Formula	Symmetry	Case	Functional	Result
layered perovskite VSr2O4	-	neutral vanadium vacancy (Vac_{V}), 35-atom host supercell	DFT (PBEsol)	net μ_spin per cell 0.000 Bohr magnetons; highest spin magnetic moment among all atomic sites 0.000 Bohr magnetons
monoclinic GaAlS3 (gallium aluminum sulfide)	Cc, #9	(010) face, 12.8 Å slab	DFT (r2SCAN)	calculated band gap Eg 2.55 eV